* the fcc Cu(111) / C40 VSi2(0001) junction, listed from the bottom up, matched at 3:1 surface cells, strained by up to 1.7%, close-packed rows parallel: LDA + Landauer transport (remark: the same calculation in r2SCAN missed its lab check on sharp joins of pure metals; an idealized interface; its magnetic state is unsure) spin-up channel area-specific resistance 6.01 fΩ m², spin-resolved specific resistance (spin down) 6.01 fΩ m²
* a vacancy of Mo beside an adatom of H in free-standing monolayer 2H-MoSe2: HSE06 (remark: the spin is unsure; may be a broken-symmetry spin state; such sites, shapes and spins missed their lab check) total magnetic moment (spin only) in charge state -1 2 μB, total magnetic moment (spin only) in charge state -2 1 μB